DFT results

Crystal  Space group  System  Functional  Remark  m_e* [m_0]
MgMn2O8  No. 164  2D sheet, 3 layers  LDA+U  doubtful  3.63
SnGeSiO6  P312  -  r2SCAN-L  -  0.28
BaCaCdPAs  No. 36  -  DFT (r2SCAN)  -  0.36
SbAsSSe2  No. 8  -  r2SCAN+D4  -  0.20
USb2O6  No. 12  2D sheet, 2 layers  HSE06+D3(BJ)  doubtful  4.26
K2NaBi  P63/mmc  -  DFT (r2SCAN)  -  0.09
CsYMnBr6  No. 149  -  HISS  -  0.60
Li4SnPbS4Se2  No. 8  -  hybrid DFT (HSE06)  -  0.74